Computed values

ωB97X-D3(BJ) run on gaseous MoO2ClBr⁻, doublet, anion of: bromochlorodioxomolybdenum finished: Hirshfeld spin density on Cl = 0.08, Hirshfeld spin density on Br = 0.07
ωB97X-D3(BJ) run on gaseous CClBr2I⁺, doublet, rearranged, cation of: dibromochloroiodomethane (remark: the ion is at best metastable) finished: Hirshfeld spin density on Cl = 0.00, minimum Hirshfeld spin population on any Br atom = 0.00, maximum Hirshfeld spin population ρ_s(Br) = 0.34, Hirshfeld spin density on I = 0.64